First-principles data

Task: estimate the r2SCAN meta-GGA result for near-interfacial V_O defect with one H atom added, a-SiO2 on a-InGaZnO4, model #2 (0.4 Å into the amorphous SiO2 from interface 1) (remark: one site in one model; the passivant doesn't stay bonded at the defect; includes a wider rearrangement of the stack; an unsure charge correction; its depth differs with its charge; the same calculation in HSE06 missed its lab check).
Answer: thermodynamic charge-state transition energy (+3/+1) measured from the valence band top of amorphous InGaZnO4 1.09 eV

Q: What does TASK give for oxygen vacancy with 2 incorporated hydrogen atoms near the interface of amorphous Al2O3 on amorphous InGaZnO4 (2.0 Å into the amorphous Al2O3 from interface 2) (remark: one site in one model; the passivant doesn't stay bonded at the defect; includes a wider rearrangement of the stack; an unsure charge correction; its depth differs with its charge; the same calculation in HSE06 missed its lab check)?
A: The thermodynamic charge-state transition energy (+4/+2) measured from the valence band top of amorphous InGaZnO4 is 1.67 eV.